LAK on r²SCAN geometries gives a Ga atom (neighbours O at 1.81, 1.93, 1.97, 1.98 and 2.00 Å; nearest metal Zn at 3.09 Å; 3.71 Å from the defect) at interstitial H (charge +1; as a hydroxyl; nearest metals Zn at 2.4 Å, Zn at 2.5 Å, In at 2.7 Å, Ga at 2.7 Å and Zn at 2.8 Å) in amorphous InGaZnO4 (cooled at 3 K/ps) (remark: such values missed their lab check; a learned potential made the glass; includes a lasting rearrangement of the glass) a C_Q(⁷¹Ga) of -3.3 MHz and an asymmetry η_Q of the quadrupole coupling tensor of 0.84.
r²SCAN ΔSCF on r²SCAN+rVV10 geometries gives a Zr atom (in ClZr; bonded to Cl, and to 3 O of the surface) of the adsorbed product of the step O-H* + (O)2ZrCl2* → (O)3ZrCl* + HCl (earlier: ZrCl4 binds at O-H and loses Cl as HCl, then the grafted group loses Cl as HCl to another O-H) on OH-terminated amorphous SiO2 (4.1 OH nm⁻²) (adsorbate coverage of 0.69 per nm²) (remark: not checked against measurements; one small patch, and a learned potential made the glass; the surface is metastable, as it has a lower form; the product may have lower forms; less sure for a transition metal in a compound) a Zr 3d5/2 CLS relative to Zr coordinated to 4 Cl in an isolated ZrCl4 molecule of -0.85 eV, an initial-state component of the Zr 3d5/2 binding energy shift with respect to Zr coordinated by 4 Cl atoms in gaseous ZrCl4 of -0.54 eV and a final-state term of ΔBE(Zr 3d5/2) vs. gas-phase ZrCl4 (reference Zr bonded to 4 Cl) of -0.31 eV.